HSE06 run on copper oxychloride (Cu₂(OH)₃Cl) (C2/m) finished: electronic contribution to the dielectric constant = 3.29, n = 1.81, Δn = 0.034, below-gap reflectance = 0.084, electronic polarizability volume = 9.74 Å³ per formula unit; vs measured: Cu2(OH)3Cl (atacamite, Pnma): refractive index 1.86 (at 589 nm), size of the birefringence 0.047 (single crystal, at 589 nm)
HSE06 run on CaY₂Se₄ (Imma) finished: electronic contribution to the dielectric constant = 5.66, n = 2.38, Δn = 0.076, below-gap reflectance = 0.167, electronic polarizability volume = 28.4 Å³ per formula unit
HSE06 run on tin thiohypodiphosphate (Sn₂P₂S₆) (P2₁/c) finished: electronic contribution to the dielectric constant = 6.76, n = 2.60, Δn = 0.233, below-gap reflectance = 0.198, electronic polarizability volume = 37.8 Å³ per formula unit; vs measured: Sn2P2S6 (Pc): refractive index 2.8 (single crystal, at 1313 nm)
HSE06 run on GaVF4 (C2/c) finished: electronic contribution to the dielectric constant = 3.19, n = 1.79, Δn = 0.052, below-gap reflectance = 0.080, electronic polarizability volume = 8.35 Å³ per formula unit